Computed values

- (001) V6Mo2Mn surface in #12, t_film = 6.3 Å: r²SCAN electronic density of states near the Fermi level (within about 0.2 eV) 1.065 states/eV per atom
- Ba2Al in C2/m: vdW-DF2 electronic density of states near the Fermi level (within about 0.2 eV) 1.425 states/eV per atom
- (10-11) Mg4YCu2 surface in #166, t_film = 12.2 Å: OFR2 (remark: doubtful) electronic density of states near the Fermi level (within about 0.2 eV) 0.422 states/eV per atom
- CrIrNi in #11: HSE06 electronic density of states near the Fermi level (within about 0.2 eV) 0.552 states/eV per atom
- Au2CuIn in I4/mmm, (100) surface, 8.3 Å film: BEEF-vdW electronic density of states near the Fermi level (within about 0.2 eV) 0.320 states/eV per atom
- Ca3Mg3In2Ga, (10-10) thin film, roughly 14 angstroms thick, using the ordered phase's crystallographic axes, outermost calcium atoms replaced by lithium: HSE06 (remark: doubtful) electronic density of states near the Fermi level (within about 0.2 eV) 0.350 states/eV per atom
- (110) MnFe3PtNi3 surface in #99, t_film = 9.2 Å: WC electronic density of states near the Fermi level (within about 0.2 eV) 0.790 states/eV per atom, spin polarization around the Fermi energy -55.52 %, largest local magnetic moment (spin contribution) 4.162 μ_B
- (110) MgYPt2 surface in #225, t_film = 9.4 Å: mBEEF electronic density of states near the Fermi level (within about 0.2 eV) 0.445 states/eV per atom
- (10-10) MoNi5 surface in #189, t_film = 3.8 Å: r²SCAN electronic density of states near the Fermi level (within about 0.2 eV) 1.613 states/eV per atom
- (10-10) IrCo surface in #164, t_film = 6.9 Å: r²SCAN electronic density of states near the Fermi level (within about 0.2 eV) 0.985 states/eV per atom, spin polarization around the Fermi energy -21.42 %, largest local magnetic moment (spin contribution) 2.108 μ_B
- Au2Cu3In in P-62m: GGA-PBEsol electronic density of states near the Fermi level (within about 0.2 eV) 0.343 states/eV per atom
- (100) Ag7Cu2 surface in #2, t_film = 14.4 Å: r²SCAN (remark: doubtful: a label or description may not fit the structure that was computed) electronic density of states near the Fermi level (within about 0.2 eV) 0.241 states/eV per atom
- (100) V3Si2 surface in #127, t_film = 9.5 Å: r²SCAN electronic density of states near the Fermi level (within about 0.2 eV) 0.731 states/eV per atom
- FePt2 in I4/mmm, (001) surface, 22.6 Å film: r²SCAN electronic density of states near the Fermi level (within about 0.2 eV) 0.615 states/eV per atom, spin polarization around the Fermi energy -43.71 %, largest local magnetic moment (spin contribution) 3.397 μ_B
- (10-10) Mg3PdGa2Al3 surface in #189, t_film = 17.8 Å: rev-vdW-DF2 electronic density of states near the Fermi level (within about 0.2 eV) 0.384 states/eV per atom
- SrTl3, (111) thin film, thickness ≈ 8 Å, Ba substituted for the outermost Sr: GGA-PBEsol (remark: doubtful: the k-mesh, or the interpolation on it, may be too coarse) electronic density of states near the Fermi level (within about 0.2 eV) 0.717 states/eV per atom
- Ge2Te3 in #166: GGA-PBEsol electronic density of states near the Fermi level (within about 0.2 eV) 0.543 states/eV per atom
- MnAu4Ag in #123: r2SCAN+rVV10 (remark: not the ground state) electronic density of states near the Fermi level (within about 0.2 eV) 0.307 states/eV per atom, spin polarization around the Fermi energy -13.49 %, largest local magnetic moment (spin contribution) 4.341 μ_B
- (010) Ba3Ag2Sn2 surface in #12, t_film = 9.9 Å: LDA electronic density of states near the Fermi level (within about 0.2 eV) 0.569 states/eV per atom
- (110) VMn2Zn surface in #123, t_film = 8.2 Å: LDA (remark: doubtful) electronic density of states near the Fermi level (within about 0.2 eV) 0.891 states/eV per atom, spin polarization around the Fermi energy -27.74 %, largest local magnetic moment (spin contribution) 2.456 μ_B
- Ca2CuO3 in #71: LDA electronic density of states near the Fermi level (within about 0.2 eV) 0.116 states/eV per atom
- ScGeSe3 in #36, two-dimensional crystal, 1 layer thick: HSEsol electronic density of states near the Fermi level (within about 0.2 eV) 0.189 states/eV per atom
- Y3PdAl5 in #189: HSE06 electronic density of states near the Fermi level (within about 0.2 eV) 0.243 states/eV per atom
- (110) SrRh2SiGe surface in #129, t_film = 4.2 Å: HSE06 (remark: doubtful) electronic density of states near the Fermi level (within about 0.2 eV) 0.339 states/eV per atom